Simulation summary

[DFT-PBEsol] LaPb3 [Pm-3m, #221]: bulk modulus = 56 GPa
[DFT-PBEsol] AlGa5P6 [C222, #21], under biaxial strain of +2.4% in the (001) plane: hole mass (harmonic mean over directions) = 0.219 m_e, energy relative to the unstrained cell = 9.520 meV/atom, mean in-plane stress, positive in tension = 3.065 GPa
[GFN1-xTB (tight binding)] AuC6 [P6/mmm, #191], at 12 gigapascals: volume = 11 Å³ per atom
[MACE-MPA-0 (machine-learned potential)] PbSe2Sr [R-3m, #166], at the lattice parameters of CaPbSe2: elastic constant C44 = 45.84 GPa, Poisson's ratio (Hill average) = 0.304, longitudinal speed of sound in a polycrystal = 3.851 km/s, transverse speed of sound in a polycrystal = 2.045 km/s, elastic Debye temperature = 222.6 K
[DFT-PBE] CoSnO3 (cobalt metastannate) [R-3, #148] (remark: not the ground state; doubtful): density of states within about 0.2 eV of the Fermi level = 0.244 states/eV per atom
[DFT-r2SCAN] Mo2NbTi [C2/m, #12], shear strain of +1.5% between the [001] and [010] directions: computed band gap = 0.0 eV
[PET-OMAD-S+D3(BJ) (machine-learned potential)] AsIn2N [Pmm2, #25]: formation energy = 0.1 eV per atom
[DFT-r2SCAN] marcasite iron ditelluride: density = 8.144 g/cm³, mean distance to the nearest neighbour = 2.552 Å, lattice constant a = 5.242 Å, lattice constant b = 6.241 Å, lattice constant c = 3.877 Å, mean distance from the Te site to its 4 nearest neighbours = 2.648 Å; vs observed: density 8.094 g/cm³ (300 K), a = 5.26 Å (ε, oP6, on the paper's own axes)